Calculated properties

Formula & Symmetry & System & Method & Remark & Result \\
\hline
amorphous InGaZnO4 & - & O atom (neighbours Zn at 1.90 Å (which has 3 O), Zn at 1.96 Å (4 O), In at 2.15 Å (6 O), In at 2.35 Å (6 O)), sample 8, generated by quenching, no defect introduced, smeared by 1 eV, energy axis anchored to the peak position measured for ZnO & r2SCAN with half a core hole & not checked against measurements; a learned potential made the glass & O K-edge absorption intensity at the top of peak 1 of 4 (as a cross section) 1.11 Mb; X-ray absorption cross-section σ at the 2nd of 4 O K-edge peaks 0.93 Mb; absolute height of the 3rd of 4 oxygen K-edge absorption peaks 0.66 Mb; oxygen K-edge X-ray absorption cross section at peak 4 of 4 0.44 Mb \\
gaseous W(iPr)F5⁻ & - & doublet, anion of: pentafluoro(isopropyl)tungsten & ωB97X-D3(BJ) & - & center–ligand internuclear distance R(W–C) 2.177 angstrom; length of the shortest bond between central W and ligand F 1.869 angstrom; longest W–F distance from the central atom to a ligand 1.967 angstrom; smallest angle subtended at tungsten by its carbon and fluorine neighbours 82 degrees; widest angle at tungsten between W–C and W–F bonds 166 degrees; smallest F–W–F valence angle 83 degrees \\
amorphous SiO2 film surface with an areal OH density of 4.1/nm² & - & reaction Mo(cht)(CO)3 → Mo(cht)(CO)2* + CO (Mo(cht)(CO)3 = tricarbonyl(cycloheptatriene)molybdenum) at a full inhibitor layer of (dimethylamino)trimethylsilane (bound by SiMe3(NMe2) + H* → SiC3H9* + C2H7N; 2.8 per nm²), less one molecule per cell,, 1.45 nm² supercell & ωB97M-V//r2SCAN+rVV10 & not checked against measurements; from a constrained structure, not a true saddle; one patch of a glass that a learned potential made; the slab has a lower form & transition-state energy referenced to the reactants at infinite separation 1.03 eV; ΔE‡ (from the adsorbed state) 1.85 eV; E_TS(inhibited) − E_TS(uninhibited), each at its best site 0.68 eV \\
W in place of one Nb atom in the top plane of the Nb(110) surface & - & - & rev-vdW-DF2 & this method missed its lab check on pure metals & W_Nb defect formation energy with chemical potentials from solid W and solid Nb 0.43 eV; ΔE_seg (this site minus the equivalent site at 4.6 Å depth) 0.55 eV \\
[In(C3H5O3)(H2O)4]2+ cation in aqueous media & - & octahedral, singlet, ligand bound by 1 alcohol OH and 1 carboxyl O, protonated at coordinated alcohol O; ligand, in any protonation state: L-lactate & ωB97M-V/SMD//B3LYP-D4 with 12 explicit outer waters & - & combined IAO charge of all outer-sphere H2O molecules 0.77 e \\
amorphous HfO2 with 6.7 OH per nm² & - & methanesulfonic acid adsorbed, 1.19 nm² cell & ωB97M-V//r2SCAN+rVV10 & not checked against measurements; one patch of a glass that a learned potential made & non-dissociative adsorption energy (negative if bound) -1.21 eV \\
Ir(111) with one fcc-bound O atom per four top-layer Ir atoms (2×2 periodicity) & - & reacted XeF2 (split into Xe (on Ir) and 2 × F (on Ir)), θ = 0.98 nm⁻² & r2SCAN on r2SCAN+rVV10 geometries & other products may be lower & work function Φ of the adsorbate/substrate system 5.93 eV \\
gas-phase dissociation ZnEt(OMe)⁻ → ZnEt⁻ + OCH3 & - & - & ωB97M-V//ωB97X-D3(BJ) & not checked against measurements; the ion is at best metastable & fragmentation energy at 0 K 2.70 eV \\
F⁻ + RuF(CO)4 dissociation channel of the weakly bound gas-phase adduct RuF2(CO)4⁻ & - & - & ωB97M-V//ωB97X-D3(BJ) & not checked against measurements & fragmentation energy at 0 K 2.18 eV \\
α-aluminium oxide & R-3c & As atom occupying an O lattice site & G0W0@r2SCAN + r2SCAN relaxation energies & an unsure finite-size correction; the host's gap may be too narrow; not converged with the cell's size; not checked against measurements & (+3/+5) level relative to the valence band maximum 3.21 eV; (+1/+3) level relative to the valence band maximum 4.10 eV \\
clean W(110) vs. amorphous SiO2 with 4.1 OH/nm² & - & initial uptake of isopropoxodimethylaluminium after the inhibitor (dimethylamino)trimethylsilane (100 Pa; a full layer wherever it stays), P_prec = 10 Pa & transition-state theory on rev-vdW-DF2//r2SCAN+rVV10 (no better than guessing on published processes) & this method missed its lab check on sticking probabilities; first steps on ideal surfaces, not a film's selectivity; one patch of a glass that a learned potential made; the limits are for a further step that takes 1 s or no time; the reference surface relaxed to a lower form; the slab has a lower form; this approach missed its lab check on selectivity; uptake on SiO2 is rough; uptake on W(110) is rough & lower limit of log10 r_uptake(W(110)) − log10 r_uptake(SiO2) at 150 °C 2.8; lower limit of log10 r_uptake(W(110)) − log10 r_uptake(SiO2) at 250 °C 2.6; upper limit of log10(R_W(110)/R_SiO2) for uptake at 150 °C 8.6; upper limit of log10(R_W(110)/R_SiO2) for uptake at 250 °C 7.3 \\
Cu2LiP2Y & P-3m1 & relaxed using the r2SCAN functional & PBEsol & - & (ρ₀λ)_a, constant mean free path 68.1 ×10⁻¹⁶ Ω m²; ρ₀λ product along c (constant mean free path approximation) 54.0 ×10⁻¹⁶ Ω m²; resistivity scaling figure of merit ρλ (constant-λ approximation, from orientation-averaged σ) 62.7 ×10⁻¹⁶ Ω m² \\
interstitial C at the asymmetric 104° grain boundary (2 -3 5)/(-1 0 -1) in MnP-type NiSi & - & site ranked 18 of 147 from the most stable by a learned potential, 0.79 solute atoms per nm² & PBEsol + Landauer transport & the same calculation in r2SCAN missed its lab check on pure metals' clean boundaries; may depend on the cell's size; may not be converged & ΔRA relative to the clean boundary 0.1 fΩ m²; specific resistance 1.95 fΩ m²; average electron reflection coefficient, incident from the (2 -3 5) grain 52.4 %; average electron reflection coefficient, incident from the (-1 0 -1) grain 56.0 %; Landauer conductance per unit area 0.2779 ×10¹⁵ S/m² \\
(0001) face of ruthenium with 25% of its hcp hollows filled by oxygen in a 2×2 superstructure & - & Cl atom (in Cl3Ti; bonded to Ti) of the adsorbed product of the step TiCl4 → TiCl3* + Cl*, θ = 0.99 nm⁻² & r2SCAN ΔSCF on r2SCAN+rVV10 geometries & not checked against measurements; the product may have lower forms & Cl 2p3/2 BE shift (after adding the work function of the surface without adsorbates, reference: Cl attached to Ti in TiCl4 vapor) -2.71 eV; initial-state Cl 2p3/2 chemical shift referenced to Ti-bonded Cl in the free TiCl4 molecule, after adding the surface's pre-adsorption work function -0.79 eV; final-state effect on the Cl 2p3/2 core-electron binding energy shift from Cl bonded to Ti in gaseous TiCl4, with energy scales aligned by adding the adsorbate-free surface's work function -1.92 eV \\
an O vacancy near the interface of Al2O3 on 4H-SiC(0001) & - & 4.8 Å into the amorphous Al2O3 from interface 1, the Si face, (0001), of 4H-SiC against Al2O3, at a site bonded to 4 Al & TASK & one site in one model; a metastable level in HSE06; a lower structure may be missing; the same calculation in HSE06 missed its lab check & +2/+1 CTL referenced to the 4H-SiC VBM 1.57 eV \\
N on O's site in amorphous In-Ga-Zn oxide (In:Ga:Zn = 1:1:2) & - & at an O site originally bonded to Zn at 1.92 Å, Zn at 1.95 Å, In at 2.11 Å & HSE06 (relaxed in HSE06) & a learned potential made the glass; not checked against measurements, and a related check on crystals missed; one site in one model & (-1/0) level's depth below the conduction band minimum 0.79 eV; (-1/0) level relative to the valence band maximum 1.77 eV \\